We ran PET-OMat-S+D3(BJ) (machine-learned potential) on ordered WSe₁.₂₅Te₀.₇₅ [P3m1, no. 156] (-1% isotropic strain within the (0001) plane) and found that its volume is 21 Å³ per atom.

We ran SevenNet-0 (machine-learned potential) on Li₃POSe₃ [Cm, no. 8] and found that its volume is 20 Å³ per atom.

We ran PET-MAD-S 1.6 (machine-learned potential) on V9Nb2 [C2/m] (at 6 GPa) and found that its volume is 14 Å³ per atom.

We ran rVV10 on C₂I₄O₂Pt₂ [C2/c, no. 15] (at 2 GPa) and found that its volume is 25 Å³ per atom.

When NaScPb₂O₆ (sodium scandium lead oxide) [R3, no. 146] is calculated with PBEsol, the volume is 13 Å³ per atom.

When the Ti-Mn-Al compound TiMn₄Al [F-43m, no. 216] (-1.5% isotropic strain within the (111) plane) is calculated with r2SCAN, the volume is 12 Å³ per atom.

When ordered Zr₀.₅Ti₁.₅B [Cm, no. 8] is calculated with r2SCAN, the volume is 14 Å³ per atom.

When TbCo4Au [F-43m] is calculated with PBEsol, the volume is 14 Å³ per atom.

We ran PBEsol on Y₉Al₃SO₂ [P-3m1, no. 164] and found that its volume is 22 Å³ per atom.

We ran PBEsol on the Ni-Cu-Ag-In compound Ni₂CuAgIn₂ [Amm2, no. 38] and found that its volume is 17 Å³ per atom.

When the Fe-Pd-Ni compound Fe₅PdNi₆ [Cmmm, no. 65] is calculated with PBEsol, the volume is 11 Å³ per atom.

When FeAg₃F₇ (iron silver fluoride) [Cmmm, no. 65] is calculated with SCAN+rVV10, the volume is 14 Å³ per atom.

When TaSn₄S₆Se₄ [P3m1, no. 156] is calculated with r2SCAN+D3(BJ), the volume is 23 Å³ per atom.

When C₃H₇PO₂ [P-1, no. 2] is calculated with rVV10, the volume is 10 Å³ per atom.

We ran PBEsol+D3 on C₂₃H₁₁F₅Se₂S₂ [P-1, no. 2] and found that its volume is 11 Å³ per atom.

We ran PET-OMat-S (machine-learned potential) on the W-Rh-Pt-Pd compound WRhPtPd [P4mm, no. 99] and found that its volume is 15 Å³ per atom.